crystal	symmetry	functional	remark	E<sub>mix</sub> (ref. Cs<sub>2</sub>SeF<sub>2</sub>Cl<sub>4</sub> and Cs<sub>2</sub>SeF<sub>2</sub>Br<sub>4</sub>, both I4/mmm) [meV atom⁻¹]
Br3 Cl1 Cs2 F2 Se1	Fmm2	DFT-r2SCAN	doubtful: the cell and its end members may not have kept one structure	2.353
Br2 Cl2 Cs2 F2 Se1	Fmmm	PET-MAD-S 1.6 (machine-learned potential)	doubtful: the cell and its end members may not have kept one structure	-1.737